Calculations on MgZrNi₄ [No. 216] with HSE yield a density of states within about 0.2 eV of the Fermi energy of 0.420 states/eV per atom.

Calculations on Nb5Cu [P4/mmm] with GGA-PBEsol yield a density of states within about 0.2 eV of the Fermi energy of 0.969 states/eV per atom, a Hill shear modulus of 43.20 GPa, an isotropic Young's modulus in the Voigt–Reuss–Hill (VRH) scheme of 120.1 GPa, an elastic tensor component C11 of 247.0 GPa, an elastic tensor component C12 of 165.7 GPa and an elastic tensor component C13 of 136.3 GPa.

With r2SCAN+rVV10, we obtain for HgRhNiIn [No. 216] a density of states within about 0.2 eV of the Fermi energy of 0.604 states/eV per atom and a mean Fermi velocity ⟨vF⟩ of 4.719 10⁵ m/s.

With GGA-PBEsol, we obtain for In₂CuAg [No. 6] a density of states within about 0.2 eV of the Fermi energy of 0.340 states/eV per atom.

With GGA-PBEsol, we obtain for BaAg₂Zn [No. 166] a density of states within about 0.2 eV of the Fermi energy of 0.513 states/eV per atom, a mean Fermi velocity ⟨vF⟩ of 6.003 10⁵ m/s, a Hill shear modulus of 18.72 GPa, an isotropic Young's modulus in the Voigt–Reuss–Hill (VRH) scheme of 49.24 GPa, an elastic tensor component C11 of 89.10 GPa and an elastic tensor component C12 of 39.98 GPa.

Calculations on TiNbRuAl₅ [No. 123] with r²SCAN yield a density of states within about 0.2 eV of the Fermi energy of 0.646 states/eV per atom.

With LDA (VWN), we obtain for MnIr2 [Cmmm] (+3.6% uniaxial strain along [010]) a density of states within about 0.2 eV of the Fermi energy of 1.018 states/eV per atom, a spin polarization near the Fermi level of 42.74 % and a maximum spin magnetic moment on a single atom of 2.634 μ_B.

With AM05, we obtain for W₂NbIr [No. 40] a density of states within about 0.2 eV of the Fermi energy of 1.010 states/eV per atom.

Calculations on LaGaSi [No. 12] with HSE yield a density of states within about 0.2 eV of the Fermi energy of 0.226 states/eV per atom.

With LAK, we obtain for Ga3PSb2 [P3m1] a density of states within about 0.2 eV of the Fermi energy of 0.020 states/eV per atom.

With r²SCAN, we obtain for MgPbHgSnTe4 [P2/m] a density of states within about 0.2 eV of the Fermi energy of 0.189 states/eV per atom.

With SOGGA, we obtain for Mg5TiAl2 [C222] a density of states within about 0.2 eV of the Fermi energy of 0.711 states/eV per atom, a spin polarization near the Fermi level of 15.07 % and a maximum spin magnetic moment on a single atom of 0.603 μ_B.